Calculated properties

Compound, System, Method, Remark, Result
splitting of Si(CH3)2(OH)–OSiH3 (a cluster mimicking low-k organosilica) at the Si–O bond by H3PO4 under aqueous conditions, "3 additional explicit water molecules, 1 M etchant, direct pathway without adduct formation", ωB97M-V/C-PCM//B3LYP-D4, this method missed its lab check; the change with temperature is unreliable, decadic logarithm of the Eyring–Polanyi rate per bond in s⁻¹ at 80 °C with etchant at 1 mol dm⁻³ -3.8; decadic logarithm of the Eyring–Polanyi rate per bond in s⁻¹ at 160 °C with etchant at 1 mol dm⁻³ -2.7
Ge–H bond cleavage in GeF3-H by F⁻ in aqueous solution, "3 added explicit waters, c(etchant) = 1 mol/L, along the associative path", LC-ωPBE-D3(BJ)/SMD//B3LYP-D4, this method missed its lab check; the change with temperature is unreliable; ωB97M-V's barriers for Ge and SiGe are far above those from measured etch rates, decadic logarithm of the Eyring–Polanyi rate per bond in s⁻¹ at 80 °C with etchant at 1 mol dm⁻³ -1.0
the aqueous oxidation of the Ge-H bond of Ge(SiH3)2F-H (a cluster model of SiGe) by H2O2, "3 further explicit waters, etchant at 1 mol/L, multistep oxidation", LC-ωPBE-D3(BJ)/SMD//B3LYP-D4, this method missed its lab check; the change with temperature is unreliable; ωB97M-V's barriers for Ge and SiGe are far above those from measured etch rates, decadic logarithm of the Eyring–Polanyi rate per bond in s⁻¹ at 80 °C with etchant at 1 mol dm⁻³ -12.5
the aqueous cleavage of the Si-F bond of Si(OH)3-F by water (helped by H3PO4), "3 further explicit waters, etchant at 1 mol/L, associative path", ωB97M-V/C-PCM//B3LYP-D4, this method missed its lab check; the change with temperature is unreliable, decadic logarithm of the Eyring–Polanyi rate per bond in s⁻¹ at 80 °C with etchant at 1 mol dm⁻³ -0.7; decadic logarithm of the Eyring–Polanyi rate per bond in s⁻¹ at 160 °C with etchant at 1 mol dm⁻³ -0.2
aqueous cleavage of the B-O bond of [B(OH)F2-OSiH3]⁻ (a cluster model of borosilicate glass) by HF with H3O⁺, "3 further explicit waters, etchant at 1 mol/L, its parts already together, dissociative path", LC-ωPBE-D3(BJ)/SMD//B3LYP-D4, this method missed its lab check; the change with temperature is unreliable, log10 of the pseudo-first-order Eyring rate constant per bond in s⁻¹ at 80 °C and 1 mol/L preassociated etchant 3.9
oxidation of the Ga–Sb bond in the GaSb cluster model Ga(OH)2(H2O)-SbH2 by H2O2 in aqueous solution, "3 additional explicit water molecules, 1 M etchant, stepwise oxidation", PBE0-D3(BJ)/SMD//B3LYP-D4, "this method missed its lab check; the change with temperature is unreliable; B3LYP-D4 and ωB97M-V disagree, so the saddle may be misplaced; the metal has fewer neighbors than in many solids, so may react far more easily than its film; the metal may hold too few waters; ωB97M-V's barriers on metals are below measured ones", decadic logarithm of the Eyring–Polanyi rate per bond in s⁻¹ at 80 °C with etchant at 1 mol dm⁻³ -1.4
the aqueous cleavage of the Sn-O bond of Sn(CH3)(OH)2-OSn(OH)2CH3 (a cluster model of a tin-oxo resist) by H3PO4, "3 further explicit waters, etchant at 1 mol/L, a path on which the metal first binds the new group", ωB97M-V/C-PCM//B3LYP-D4, "this method missed its lab check; the change with temperature is unreliable; the metal has fewer neighbors than in many solids, so may react far more easily than its film; the metal may hold too few waters; ωB97M-V's barriers on metals are below measured ones; forms with a further bridge, which can be much lower, were left out", decadic logarithm of the Eyring–Polanyi rate per bond in s⁻¹ at 80 °C with etchant at 1 mol dm⁻³ 9.3; decadic logarithm of the Eyring–Polanyi rate per bond in s⁻¹ at 160 °C with etchant at 1 mol dm⁻³ 9.7
H2PO4⁻-assisted Si–O hydrolysis step in the aqueous etching of SiO2 (modeled by the Si(OSiH3)F2-OSiH3 cluster), "3 added explicit waters, c(etchant) = 1 mol/L, along the associative path", r2SCAN-D4/SMD//B3LYP-D4, this method missed its lab check; the change with temperature is unreliable, decadic logarithm of the Eyring–Polanyi rate per bond in s⁻¹ at 80 °C with etchant at 1 mol dm⁻³ 5.1; decadic logarithm of the Eyring–Polanyi rate per bond in s⁻¹ at 160 °C with etchant at 1 mol dm⁻³ 4.7